Computed values

Crystal; Space group; Theory; Energy of mixing from K5AuO2Te and Rb5AuO2Te in the P4/mmm structure [meV/atom]
K2Rb3AuO2Te; Pmm2, #25; r2SCANh; 8.783